DFT results

According to r²SCAN, a Pd substitutional on Ga (Pd_Ga) in CuAu-I ordered InGaAs2 (P-4m2) (q = +1, mostly random alloy modeled by alternating In/Ga (001) layers) (remark: such values missed their lab check; one k-point can split like atoms by about 0.3 eV) has an arsenic 3d initial-state core-level shift (CLS) in binding energy with respect to the pristine crystal, for the one atom with the lower value among 2 inequivalent types 2.4 Å from the center of the defect of 0.19 eV, an As 3d BE shift vs. defect-free bulk in the initial-state approximation (single atom 2.4 Å from the defect centre, higher-valued of 2 environments at this distance) of 0.34 eV and an average change in arsenic 3d binding energy from its perfect-crystal value for 2 atoms 2.5 Å from the defect center (initial-state approximation) of 0.46 eV.